r2SCAN gives the (11-2) facet of monoclinic YRh16Pt7 (Cm, monoclinic) a surface energy of 2.27 J/m2.
r2SCAN predicts that the (101) facet of monoclinic SmAlGe2O7 (P21/c, monoclinic) has a surface energy of 1.09 J/m2.
r2SCAN predicts that the (112) facet of HP3-silicon disulfide has a surface energy of 0.66 J/m2.
r2SCAN gives the (11-1) facet of monoclinic Zn16Si16Sb31N (C2, monoclinic) a surface energy of 0.58 J/m2.
r2SCAN gives the (010) facet of orthorhombic La2Cu3 (Cmcm, orthorhombic) a surface energy of 0.62 J/m2.
r2SCAN gives the (10-11) facet of rhombohedral La3Ir2 (R-3, rhombohedral) a surface energy of 0.77 J/m2.
r2SCAN predicts that the (111) facet of cubic Fe13Co3 (Pm-3m, cubic) has a surface energy of 2.84 J/m2.
r2SCAN gives the (1-11) facet of triclinic Lu11Y12HfO26(O2)11 (P1, triclinic) a surface energy of 1.13 J/m2.
r2SCAN gives the (10-10) facet of hexagonal ordered Mg1.5Cd1.5Rh (P-62m, hexagonal) a surface energy of 0.93 J/m2.
LDA gives the (100) facet of cubic HfPd (Pm-3m, cubic) a surface energy of 2.09 J/m2.
LDA gives the (001) facet of orthorhombic Nb3N (Pnma, orthorhombic) a surface energy of 2.96 J/m2.
r2SCAN predicts that the (-111) facet of triclinic Mg15Cd8ZnTe8Se16 (P1, triclinic) has a surface energy of 0.38 J/m2.
r2SCAN gives the (10-11) surface of Ca2Pd6Sb (R-3m) a surface energy of 1.10 J/m2.
LDA predicts that the (132) facet of orthorhombic Zr3GaO (Cmcm, orthorhombic) has a surface energy of 2.05 J/m2.
r2SCAN predicts that the (101) facet of tetragonal Sc11Ge10 (I4/mmm, tetragonal) has a surface energy of 1.23 J/m2.
r2SCAN predicts that the (100) facet of orthorhombic Mg2Rh3Ga (Cmmm, orthorhombic) has a surface energy of 1.78 J/m2.
r2SCAN predicts that the (110) facet of monoclinic Mg2PtGe2 (C2/m, monoclinic) has a surface energy of 0.93 J/m2.
r2SCAN predicts that the (01-15) facet of rhombohedral Sr2Mg2Ga15 (R-3m, rhombohedral) has a surface energy of 0.53 J/m2.
r2SCAN+rVV10 predicts that the (013) facet of orthorhombic NbRhSi (Pnma, orthorhombic) has a surface energy of 2.95 J/m2.
r2SCAN predicts that the (0001) facet of trigonal Nb5Sn (P-3m1, trigonal) has a surface energy of 2.02 J/m2.
r2SCAN predicts that the (211) surface of Pd4Pt4Cd (I4/mmm) has a surface energy of 1.73 J/m2.
r2SCAN+rVV10 gives the (111) facet of orthorhombic LiTeBr4 (Cccm, orthorhombic) a surface energy of 0.18 J/m2.
r2SCAN gives the (0001) surface of ZnGa10O16 (R3m) a surface energy of 0.86 J/m2.
r2SCAN gives the (10-1) surface of Sr3Ga3N5 (P-1) a surface energy of 0.86 J/m2.